First-principles data

Ho-doped polar orthorhombic ZrO2 (Pca2₁) with Ho on 6.25% of cation sites and charge-compensating vacancies on 1.56% of O sites, fully relaxed, one Zr30Ho2O63 SQS, uniform switching through the tetragonal P4_2/nmc structure | PBEsol (remark: the same calculation in r2SCAN+rVV10 missed its lab check; real films switch at far lower fields) | forward intrinsic coercive field (maximum-slope estimate from the switching path): 7.5 MV/cm | intrinsic Ec from the steepest slope of the path (backward): 5.9 MV/cm
Mg-Hf co-doped wurtzite AlN with 8.33% Mg and 8.33% Hf on the cation sites, (0001) film, -3% biaxial strain, Al40Mg4Hf4N48 SQS cell, homogeneous polarization switching via the h-BN-like structure | PBEsol (remark: the same calculation in r2SCAN+rVV10 missed its lab check; real films switch at far lower fields) | forward intrinsic coercive field (maximum-slope estimate from the switching path): 41.3 MV/cm | intrinsic Ec from the steepest slope of the path (backward): 40.5 MV/cm
wurtzite GaN with Ca on 16.7% of the cation sites and Zr on 16.7% of the cation sites, (0001) film at +2% biaxial strain, one quasi-random Ga32Ca8Zr8N48 cell, uniform polarization reversal through the layered hexagonal structure | r²SCAN+rVV10 (remark: this method missed its lab check; real films switch at far lower fields) | forward intrinsic coercive field (maximum-slope estimate from the switching path): 21.3 MV/cm | intrinsic Ec from the steepest slope of the path (backward): 21.4 MV/cm
polar Pca2₁ orthorhombic ZrO2, (101) film, biaxial strain ε = +1%, uniform switching, tetragonal pathway | r²SCAN+rVV10 (remark: this method missed its lab check; real films switch at far lower fields) | forward intrinsic coercive field (maximum-slope estimate from the switching path): 10.2 MV/cm | intrinsic Ec from the steepest slope of the path (backward): 10.1 MV/cm